a free-standing (101) film of 4 cation layers cut from anatase (I41/amd) TiO2, 2×1 cell, with 4 HF taken up on each face per 39 Å² cell by r2SCAN+rVV10 (remark: not checked against measurements) → in-plane surface stress τ in the direction of the 7.55 Å cell vector (positive in tension) 0.49 N/m, τ⊥ (surface stress normal to the 7.55 Å cell edge, tension positive) 0.72 N/m, magnitude of the shear component of the surface stress along the 7.55 Å axis 0.06 N/m